First-principles data

* (2̄01)-oriented freestanding β-Ga₂O₃ (C2/m) film 6 cation layers thick, 2×1 slab supercell, top and bottom each binding 2 H₂O per 45 Å² cell, (hkl) in the 12.2 × 3.0 × 5.8 Å setting: r2SCAN+rVV10 (remark: not checked against measurements) energy relative to the bulk β (C2/m) phase and free H2O at 0 K 29.8 meV per cation